La2Ni2Au in Cmmm, (110) surface, 11.3 Å film | HSE06 hybrid DFT | density of states N(E) averaged over approximately EF ± 0.2 eV: 0.651 states/eV per atom
orthorhombic VTi₂Si₆ in C222, (001) face, 19.4 Å thick | r2SCAN meta-GGA | density of states N(E) averaged over approximately EF ± 0.2 eV: 0.428 states/eV per atom
Co2ZrGe2 in I4/mmm, (100) surface, 7.5 Å film | DFT-LDA | density of states N(E) averaged over approximately EF ± 0.2 eV: 1.155 states/eV per atom
tetragonal GaRh₂YSi in P4/nmm, (100) face, 8.1 Å thick | HSE06 hybrid DFT (remark: doubtful) | density of states N(E) averaged over approximately EF ± 0.2 eV: 0.382 states/eV per atom
W2RuNi in I4/mmm, (100) surface, 3.8 Å film | r²SCAN+rVV10 | density of states N(E) averaged over approximately EF ± 0.2 eV: 1.037 states/eV per atom
tetragonal Sn₂InY₂ in P4/mbm, (100) face, 7.7 Å thick | HSE06 hybrid DFT (remark: doubtful) | density of states N(E) averaged over approximately EF ± 0.2 eV: 0.370 states/eV per atom
hexagonal AlMgCa in P6̄2m, (101̄0) face, 6.8 Å thick | r2SCAN meta-GGA (remark: doubtful) | density of states N(E) averaged over approximately EF ± 0.2 eV: 0.785 states/eV per atom
orthorhombic Al₂MoTi in Imm2, (010) face, 12.6 Å thick | DFT (PBEsol) | density of states N(E) averaged over approximately EF ± 0.2 eV: 0.686 states/eV per atom